Simulation summary

NaV<sub>6</sub>S<sub>8</sub> (P2, #3) by r2SCAN meta-GGA -> net magnetic moment μ 0.00 μB/atom
La<sub>3</sub>ThNi<sub>4</sub> (P3m1, #156), (0001)-oriented surface by r2SCAN meta-GGA -> surface energy 0.44 J/m2
ScSbO3 (R-3) by diffusion Monte Carlo on cohesion (with LDA's fixed nodes, against r2SCAN+rVV10) -> change in cohesive energy on going from DFT to diffusion QMC -0.19 eV atom⁻¹
LiSbO<sub>3</sub> (R3c, #161), (11-20)-oriented surface, against: InP by band alignment (HSE06, as a correction to r2SCAN+rVV10) (remark: about 1.4 eV more on a face of like energy) -> HSE06 conduction band offset relative to InP for the most stable surface -1.49 eV, HSE06 limiting barrier height for carriers from InP -1.49 eV